Simulation summary

* monoclinic NaCu(SO$_4$)$_2$ [C2/m]: DFT (r2SCAN) Cu 3d PDOS per atom integrated over occupied states 8.9, DOS-weighted average of E − E$_{VBM}$ over occupied Cu 3d states -3.46 eV, S 3p PDOS per atom integrated over occupied states 1.2, DOS-weighted average of E − E$_{VBM}$ over occupied S 3p states -6.20 eV, O 2p PDOS per atom integrated over occupied states 4.9, DOS-weighted average of E − E$_{VBM}$ over occupied O 2p states -3.05 eV
* triclinic Li$_2$Ba$_2$Pb$_7$(P$_4$O$_{13}$)$_2$(P$_2$O$_7$)$_2$ [P-1]: r2SCAN shifted to the HSE06 gap+SOC refractive index (589 nm, 42° from c) 1.82, refractive index for 589 nm light polarised at an angle of 43° to the b-axis 1.83, refractive index n at 47° from [100] (λ = 589 nm) 1.84
* AgBiSbS4 [Imma]: r2SCAN+rVV10 enthalpy of formation -0.24 eV/atom
* SrAu3 [Pmmm]: DFT (r2SCAN) lightness (L*) 76, colour parameter a* 0.00, CIELAB b* 1, metric chroma C*$_{ab}$ 1